Computed values

| formula | case | functional | remark | increase in the optical gap ΔE_g,opt (undoped host, rigid bands, equal electron density) [eV] | m*_opt (undoped host, rigid bands, same electron concentration) [mₑ] | unscreened free-carrier plasma energy from rigid filling of the undoped host's conduction bands to the same electron concentration [eV] |
|---|---|---|---|---|---|---|
| In_Cd-doped wurtzite CdSe (P63mc, 1.39% of Cd sites, 2.4×10²⁰ cm⁻³) | periodic array of neutral dopants, at the undoped r2SCAN+rVV10 lattice, no spin-orbit coupling | LAK on r²SCAN geometries | the same calculation in HSE06 missed its lab check | 0.829 | 0.269 | 1.12 |